Compound  Case  Method  Remark  Isotropic ⁶⁷Zn hyperfine coupling constant [MHz]  Smallest-magnitude principal component of the zinc-67 hyperfine interaction [MHz]  Zinc-67 principal hyperfine parameter A of intermediate magnitude [MHz]  ⁶⁷Zn hyperfine coupling Azz (largest-magnitude principal value) [MHz]
amorphous InGaZnO4 generated with a cooling rate of 270 K/ps  Zn atom (neighbours O at 1.94, 2.07 and 2.08 Å; nearest metal In at 2.82 Å; 1.66 Å from the defect) with the most spin in its sphere at an O vacancy holding one H (charge 0; as H on metal; the missing O was bonded to 1 In, 1 Ga and 1 Zn; nearest metals Zn at 1.7 Å, In at 2.1 Å, Ga at 2.5 Å, Zn at 3.2 Å and Zn at 3.5 Å)  DFT-r2SCAN  not checked against measurements; a learned potential made the glass; the isotropic part lacks core polarization; this form is never the stable one in HSE06  401  390  392  421